| Compound | Symmetry | Case | Functional | Maximum first-shell Ge–neighbour separation r_max [Å] | εzz (z normal to the (100) plane) [%] |
|---|---|---|---|---|---|
| PbGe₃Si₁₄C₂ | No. 6 | +2% isotropic strain within the (100) plane | r2SCAN | 2.498 | -0.926 |